Computed values

compound	symmetry	case	theory	remark	result
VFe2Ni	P4/mmm	at 2.5 GPa	AM05	doubtful	density of states within about 0.2 eV of the Fermi level 0.893 states/eV per atom; mean Fermi velocity 2.837 10⁵ m/s; spin polarisation near the Fermi level -19.76 %; largest spin moment on one atom 1.551 μB
GeSiCSn	P3m1	at 5 GPa	PBEsol+SOC	-	density of states within about 0.2 eV of the Fermi level 0.062 states/eV per atom
Nb2Mo3N5	P-6m2	on the lattice of W2Mo3N5	HSE06 hybrid DFT	-	density of states within about 0.2 eV of the Fermi level 0.306 states/eV per atom
La2Rh4NiPdB2	I4/mmm	-1.5% uniaxial strain along [001]	SCAN+rVV10	-	density of states within about 0.2 eV of the Fermi level 0.147 states/eV per atom
CrIrTe	Cmcm	-	HSE06+D3(BJ)	-	density of states within about 0.2 eV of the Fermi level 0.224 states/eV per atom; shear modulus (Hill average) 75.35 GPa; Young's modulus (Hill average) 176.6 GPa; Poisson's ratio (Hill average) 0.172
ordered CdSe0.5Te0.5	R-3m	-	HSE06 hybrid DFT	-	density of states within about 0.2 eV of the Fermi level 0.150 states/eV per atom
Ca2ZrFeO6	Fm-3m	-	DFT (PBEsol)	-	density of states within about 0.2 eV of the Fermi level 0.330 states/eV per atom; spin polarisation near the Fermi level -100 %; largest spin moment on one atom 1.607 μB
InSi5	P4/mmm	on the lattice of InAl5	BEEF-vdW	-	density of states within about 0.2 eV of the Fermi level 0.473 states/eV per atom